| compound | space group | theory | result |
|---|---|---|---|
| Cu6MnO8 | Fm-3m | r2SCAN+U | Cu–O nearest-neighbor distance 1.89 angstrom; Mn–O nearest-neighbor distance 2.21 angstrom |
| orthorhombic Al4O7Sr | Pmn2_1 | r²SCAN | stiffness coefficient c11 115 GPa; stiffness coefficient c12 19.2 GPa; stiffness coefficient c13 11.6 GPa; stiffness coefficient c22 96.7 GPa; stiffness coefficient c23 8.2 GPa; stiffness coefficient c33 104 GPa |
| triclinic C14H12N2O | P-1 | r2SCAN+rVV10 shifted to the HSE06 gap | refractive index extrapolated to infinite wavelength 1.81; optical dielectric constant 3.28; n(589 nm) 1.88; long-wavelength Δn 0.366; optical anisotropy Δn (589 nm) 0.452; Abbe value 13 |
| orthorhombic AuMg4Sn | Pnma | r²SCAN | Mg–Au nearest-neighbor distance 2.71 angstrom; Mg–Sn nearest-neighbor distance 2.91 angstrom |
| tetragonal Pd5SbSi | P4/mmm | r²SCAN | calculated energy band gap 0.00 eV |
| hexagonal Ga3IrRh2Ti3 | P-62m | r²SCAN | imaginary part of the interband dielectric function at 0.5 eV 29; imaginary part of the interband dielectric function at 0.75 eV 23; imaginary part of the interband dielectric function at 1 eV 22; imaginary part of the interband dielectric function at 1.25 eV 18; imaginary part of the interband dielectric function at 1.5 eV 21; imaginary part of the interband dielectric function at 2 eV 23 |
| monoclinic AgBa4I2Tl | P2/m | r2SCAN+rVV10 | Ba 5d PDOS at EF (states/eV/Ba atom) 0.64; Ag 4d PDOS at EF (states/eV/Ag atom) 0.015; Tl 6s PDOS at EF (states/eV/Tl atom) 0.009; Tl 6p PDOS at EF (states/eV/Tl atom) 0.95; I 5p PDOS at EF (states/eV/I atom) 0.020 |
| Mg3Cu7Zn2 | R-3m | r²SCAN | cell volume per atom 14.2 A^3/atom |